3C-SiC (F-43m) with Mn on 3.12% of the C sites (1.5×10²¹ cm⁻³), periodic array of neutral dopants, at the undoped r2SCAN lattice, site symmetry m, no spin-orbit coupling by TASK on r2SCAN geometries (remark: not checked against measurements; another form is close in energy, and other methods may prefer it) → CBM weight on Mn 23 %, CBM spin splitting (minority − majority) 0.006 eV